{"compound": "Ti3GeC", "space_group": "Pnma", "method": "DFT-r2SCAN", "absorption cross section per unit volume of a small sphere in water from 400 to 700 nm [μm²/μm³]": 13, "absorption cross section per unit volume of a small sphere in water from 700 to 1350 nm [μm²/μm³]": 6.5}
{"compound": "LaNiIrSnP", "space_group": "P4/nmm", "method": "DFT-r2SCAN", "Ni–P nearest-neighbor distance [Å]": 2.21, "Ir–P nearest-neighbor distance [Å]": 2.48, "Ni–Sn nearest-neighbor distance [Å]": 2.66, "La–Ni nearest-neighbor distance [Å]": 3.12}
{"compound": "WCr3Ni12", "space_group": "P4/mmm", "method": "r2SCAN with spin–orbit coupling", "magnetocrystalline anisotropy coefficient [MJ/m³]": 0.38, "magnetic anisotropy energy (MAE) [meV per magnetic atom]": 0.14, "magnetocrystalline anisotropy field μ₀H_A [T]": 1.7, "magnetic hardness parameter √(K/(μ₀M_s²))": 1.24, "BH_max limit [kJ/m³]": 62, "spin magnetization μ₀M [T]": 0.56}
{"compound": "Ir2VSi", "space_group": "P4/mmm", "method": "DFT-r2SCAN", "V/N [Å^3/atom]": 13.5}